Calculated properties

compound	space group	functional	remark	bulk modulus [GPa]
MgPbS3Se3Sn4	P2/m	r²SCAN	-	47
PtCuSbS2	Cmc21	PET-OMat-S (machine-learned potential)	-	93
AlAs6GaIn4	P3m1	GGA-PBEsol	-	59
Ag2In2SeTe5Zr2	Pm	PET-MAD-S 1.6 (machine-learned potential)	-	27
Hf2PtV3	R-3m	GGA-PBEsol	-	192
AlAu2GaO4	P-6m2	GGA-PBEsol	-	183
GeTi3	Cmcm	GGA-PBEsol	-	134
Ba2CaMgN8	C2	GGA-PBEsol	-	44
AsMg2Rb2Sb	P4mm	GGA-PBEsol	-	24
As4Se3Te3	Cm	PET-OMat-S+D3(BJ) (machine-learned potential)	-	42
AlAs5GaIn3	Imm2	PET-OMAD-S (machine-learned potential)	-	58
Nb4Ta3	I4/mmm	GGA-PBEsol	-	193
GePt3Si2	C222	HSE	doubtful	168
cubic antiperovskite CInNi3	-	SevenNet-l3i5 (machine-learned potential)	-	190
Ba3Zn3SbAs2H3	R3	HSEsol	-	52
CdCu2SSe3Sn	Cm	MACE-MPA-0 (machine-learned potential)	-	52
TiNb2CN2	Amm2	GGA-PBEsol	-	293
MgZn3Se4	P-43m	vdW-DF3-opt2	-	58
chalcopyrite InLiS2	-	GGA-PBEsol	-	39
F6NaScSr	P312	PET-MAD-S 1.6 (machine-learned potential)	-	55
Ag2Br3INa2	P4/mmm	PBE0	-	27
CuMoPt	P-6m2	HSE	-	256
SiGe4C	P3m1	GGA-PBEsol	-	88
MgSc2Zn	Fm-3m	SevenNet-l3i5 (machine-learned potential)	-	55
HgMg2Te4Zn	P-4m2	BEEF-vdW	-	34
Ru2Rh4InGa5	I4/mmm	PET-OMat-S (machine-learned potential)	-	177
Al3SbTe2	Immm	PET-OMAD-S (machine-learned potential)	-	65
Al8Cu2RhTi	P422	GGA-PBEsol	-	107
Ca3Cl8Sr	Pm-3m	rVV10	-	43
AgRuSnZn	F-43m	MACE-MPA-0 (machine-learned potential)	-	115
B2 CaPd	-	GGA-PBEsol	-	63
Co9Mo2V	P-3m1	GGA-PBEsol	-	288